Computed values

[PET-OMat-S (machine-learned potential)] CuSi₂P₃ (space group P3m1, No. 156): volume = 18.3 Å^3/atom
[PET-MAD-S 1.6 (machine-learned potential)] CuAgBr₂ (space group P4̄m2, No. 115): volume = 26.1 Å^3/atom
[r²SCAN] ordered NiGe₀.₂₅Si₀.₇₅ (space group R3, No. 146): volume = 11.5 Å^3/atom
[MACE-MPA-0 (machine-learned potential)] ordered Cd₀.₂Hg₀.₈S (space group R3m, No. 160): volume = 27.0 Å^3/atom